Computed values

When CaIrO3-type magnesium metagermanate is calculated with the study of doping limits (r2SCAN, against HSE06's band edges), the p-type Fermi level limit above E_v is 1.27 eV and the n-type doping limit (E_CBM − E_F) is 1.12 eV.
We ran r2SCAN, harmonic on pyrochlore Y2Hf2O7 (Fd-3m) and found that its lowest zone-center optical phonon frequency from r2SCAN (imaginary modes shown as negative) is 48 cm⁻¹, its r2SCAN wavenumber of the highest optical mode at Γ excluding the non-analytical term is 800 cm⁻¹, its lowest r2SCAN phonon frequency at zone-boundary points q = G/2 (negative if imaginary) is 50 cm⁻¹, its r2SCAN imaginary soft-mode frequency (most negative value, 0 if none) is 0 cm⁻¹, its max. phonon freq. (r2SCAN) is 806 cm⁻¹ and its first moment of the normalized r2SCAN phonon density of states is 324 cm⁻¹.
We ran DFT-PBEsol on Sc2Mg (Cmcm) and found that its mean atomic volume is 23.0 A^3/atom.
When CaV3O8 (P21/m) is calculated with DFT-r2SCAN, the max. atomic moment is 0.58 μB, the magnetisation μ_0M is 0.00 T and the FM stabilisation energy against the most favourable competing order is -3 meV per magnetic atom.